{"formula": "Zn5Au2Pd", "sg": "#12", "case": "In substituting for Pd, 1 in 4", "xc": "HISS", "D(E) averaged from about 0.4 eV below to about 0.4 eV above EF [states/eV per atom]": 0.189}
{"formula": "TiTaSn4", "sg": "I4/mcm", "case": "Hf substituting for Ti, 1 in 4", "xc": "DFT (PBEsol)", "D(E) averaged from about 0.4 eV below to about 0.4 eV above EF [states/eV per atom]": 0.640}
{"formula": "Al3Ni7", "sg": "#12", "xc": "TM", "D(E) averaged from about 0.4 eV below to about 0.4 eV above EF [states/eV per atom]": 0.779}
{"formula": "Al4Cu4WTa3", "sg": "#8", "case": "neutral Ta vacancy (next to 7 Al, 5 Cu and 4 Ta), 36-atom cell", "xc": "DFT (r2SCAN)", "D(E) averaged from about 0.4 eV below to about 0.4 eV above EF [states/eV per atom]": 0.423}
{"formula": "Y3PtPd2Sn3", "sg": "P31m", "case": "neutral Pt-on-Pd antisite, 27-atom cell", "xc": "DFT (PBEsol)", "D(E) averaged from about 0.4 eV below to about 0.4 eV above EF [states/eV per atom]": 0.372}
{"formula": "ZnZr6Sb2", "sg": "#157", "xc": "DFT-LDA", "D(E) averaged from about 0.4 eV below to about 0.4 eV above EF [states/eV per atom]": 0.806}
{"formula": "Sc4C2SbTe", "sg": "#187", "xc": "DFT (PBEsol)", "D(E) averaged from about 0.4 eV below to about 0.4 eV above EF [states/eV per atom]": 0.346}
{"formula": "Y6ZnTe2", "sg": "P-62m", "xc": "DFT (r2SCAN)", "D(E) averaged from about 0.4 eV below to about 0.4 eV above EF [states/eV per atom]": 1.167}
{"formula": "Cu7Au3", "sg": "#2", "case": "neutral antisite Cu on the Au sublattice (next to 2 Au and 10 Cu), 30-atom cell", "xc": "r2SCAN+SOC", "D(E) averaged from about 0.4 eV below to about 0.4 eV above EF [states/eV per atom]": 0.283}
{"formula": "AlCu2Ni", "sg": "#8", "xc": "r2SCAN+rVV10", "D(E) averaged from about 0.4 eV below to about 0.4 eV above EF [states/eV per atom]": 0.478}
{"formula": "6H-RuBaO3", "case": "Sr substituting for Ba (site 1 of 2), 1 in 6", "xc": "DFT (PBEsol)", "D(E) averaged from about 0.4 eV below to about 0.4 eV above EF [states/eV per atom]": 0.640}
{"formula": "Zr2Fe3Si", "sg": "P63/mmc", "xc": "GAM", "D(E) averaged from about 0.4 eV below to about 0.4 eV above EF [states/eV per atom]": 0.626, "DOS spin polarization near EF [%]": -0.98, "max. atomic spin moment ms [μ_B]": 1.968}
{"formula": "Zr3MoO8", "sg": "#21", "xc": "DFT (PBEsol)", "D(E) averaged from about 0.4 eV below to about 0.4 eV above EF [states/eV per atom]": 0.292, "DOS spin polarization near EF [%]": 91.64, "max. atomic spin moment ms [μ_B]": 1.562}
{"formula": "Ag4Pd2Ca", "sg": "#139", "xc": "hybrid DFT (HSE06)", "D(E) averaged from about 0.4 eV below to about 0.4 eV above EF [states/eV per atom]": 0.254}
{"formula": "Ga19Al2Cu3Ba6", "sg": "#3", "case": "far pair", "xc": "hybrid DFT (HSE06)", "remark": "doubtful", "D(E) averaged from about 0.4 eV below to about 0.4 eV above EF [states/eV per atom]": 0.288}
{"formula": "Sc2CS", "sg": "#166", "case": "neutral C vacancy, 28-atom cell", "xc": "v2-sregTM", "D(E) averaged from about 0.4 eV below to about 0.4 eV above EF [states/eV per atom]": 0.219}